First-principles data

According to HSE06 hybrid DFT, ZnRh₄Zr₂Sc(11-20) surface (R-3m, no. 166) (thickness t = 4.5 Å) has a density of states N(E) averaged over approximately E_F ± 0.2 eV of 0.336 states/eV per atom.
According to MVS, Pd₄Pt₄Mg (I4/mmm, no. 139) has a density of states N(E) averaged over approximately E_F ± 0.2 eV of 0.950 states/eV per atom.
At the rev-vdW-DF2 level, a two-dimensional crystal of Ta₅S₈ (C2/m, no. 12) (2-layer stack) (remark: doubtful) shows a density of states N(E) averaged over approximately E_F ± 0.2 eV of 0.301 states/eV per atom.
At the r2SCAN meta-GGA level, VO(001) surface (P4/nmm, no. 129) (thickness t = 8.9 Å) (remark: doubtful: this method may have relaxed the cell to another structure than the given one) shows a density of states N(E) averaged over approximately E_F ± 0.2 eV of 0.550 states/eV per atom, a spin polarization near the Fermi level of 80.04 % and a largest single-site spin moment (m_max) of 2.376 μB.
According to HSE06 hybrid DFT, CuBa₂O₄(001) surface (I4/mmm, no. 139) (thickness t = 12.8 Å) has a density of states N(E) averaged over approximately E_F ± 0.2 eV of 0.123 states/eV per atom.
According to DFT (PBEsol), CuNi(001) surface (C2/m, no. 12) (thickness t = 4.2 Å) has a density of states N(E) averaged over approximately E_F ± 0.2 eV of 1.344 states/eV per atom and a largest single-site spin moment (m_max) of 0.370 μB.
At the DFT-LDA level, Mo₂WTaC₄(11-20) surface (P3m1, no. 156) (thickness t = 7.3 Å) shows a density of states N(E) averaged over approximately E_F ± 0.2 eV of 0.571 states/eV per atom.
At the r2SCAN+D3(BJ)-ATM level, tetragonal rutile VO₂(110) surface (thickness t = 12.8 Å) shows a density of states N(E) averaged over approximately E_F ± 0.2 eV of 0.293 states/eV per atom, a spin polarization near the Fermi level of 100 % and a largest single-site spin moment (m_max) of 1.082 μB.
At the DFT (PBEsol) level, GaPdMg (P-62m, no. 189) shows a density of states N(E) averaged over approximately E_F ± 0.2 eV of 0.353 states/eV per atom, a modulus of rigidity (Hill average) of 45.58 GPa, a VRH-averaged elastic modulus E of 118.8 GPa, an elastic constant C11 of 179.7 GPa, an elastic constant C12 of 80.51 GPa and an elastic constant C13 of 72.23 GPa.
According to HSE06 hybrid DFT, Pd₂Nb(110) surface (I4/mmm, no. 139) (thickness t = 9.4 Å) has a density of states N(E) averaged over approximately E_F ± 0.2 eV of 0.518 states/eV per atom.
At the HSE06 hybrid DFT level, Rh₂Ta(001) surface (Cmcm, no. 63) (thickness t = 9.7 Å) shows a density of states N(E) averaged over approximately E_F ± 0.2 eV of 0.446 states/eV per atom.
According to HSE06 hybrid DFT, Ru₃Ta₂La(110) surface (P4/mmm, no. 123) (thickness t = 6.6 Å) has a density of states N(E) averaged over approximately E_F ± 0.2 eV of 0.814 states/eV per atom.
According to MS0, InZn₂LaMg(100) surface (I-4m2, no. 119) (thickness t = 4.4 Å) has a density of states N(E) averaged over approximately E_F ± 0.2 eV of 0.990 states/eV per atom.
According to HSE03, a film, in (11-20) orientation, of Zr₄CSb₂As (roughly 7 angstroms thick) has a density of states N(E) averaged over approximately E_F ± 0.2 eV of 0.551 states/eV per atom.
According to DFT (PBEsol), AlAg₃(11-20) surface (R-3m, no. 166) (thickness t = 7.2 Å) has a density of states N(E) averaged over approximately E_F ± 0.2 eV of 0.254 states/eV per atom.
At the DFT (PBEsol) level, Zn₂Pd₃Nb(110) surface (P4/mmm, no. 123) (thickness t = 4.0 Å) shows a density of states N(E) averaged over approximately E_F ± 0.2 eV of 0.773 states/eV per atom.
According to r2SCAN meta-GGA, Cu₅Co₂ (Immm, no. 71) has a density of states N(E) averaged over approximately E_F ± 0.2 eV of 0.517 states/eV per atom, a spin polarization near the Fermi level of -48.50 % and a largest single-site spin moment (m_max) of 1.941 μB.
At the SOGGA level, GaZn₂Y₃ (P-3m1, no. 164) shows a density of states N(E) averaged over approximately E_F ± 0.2 eV of 0.886 states/eV per atom.
At the DFT-LDA level, the (001) surface of CaInF6 (Fm-3m) (17.2 Å film) shows a density of states N(E) averaged over approximately E_F ± 0.2 eV of 1.817 states/eV per atom.
According to DFT (PBEsol), Mo₂Ta₆Hf (C2/m, no. 12) has a density of states N(E) averaged over approximately E_F ± 0.2 eV of 1.014 states/eV per atom, a modulus of rigidity (Hill average) of 72.01 GPa, a VRH-averaged elastic modulus E of 193.2 GPa, a polycrystalline Poisson's ratio ν (Hill average) of 0.341, a longitudinal wave velocity of the polycrystalline aggregate of 4.406 km/s and a transverse elastic wave velocity in the polycrystal of 2.162 km/s.
According to r2SCAN+rVV10, CrMo₄(110) surface (I4/m, no. 87) (thickness t = 14.6 Å) has a density of states N(E) averaged over approximately E_F ± 0.2 eV of 0.735 states/eV per atom.
At the DFT-LDA level, CrP₂(100) surface (C2/m, no. 12) (thickness t = 7.1 Å) shows a density of states N(E) averaged over approximately E_F ± 0.2 eV of 0.585 states/eV per atom.
According to WC, PtSnGe(110) surface (F-43m, no. 216) (thickness t = 6.6 Å) (remark: doubtful) has a density of states N(E) averaged over approximately E_F ± 0.2 eV of 0.530 states/eV per atom.
At the DFT (PBEsol) level, TcRb₂Cl₂Br₄ (I4/mmm, no. 139) shows a density of states N(E) averaged over approximately E_F ± 0.2 eV of 1.262 states/eV per atom, a modulus of rigidity (Hill average) of 7.05 GPa, a VRH-averaged elastic modulus E of 18.30 GPa, an elastic constant C11 of 27.05 GPa, an elastic constant C12 of 7.16 GPa and an elastic constant C13 of 11.62 GPa.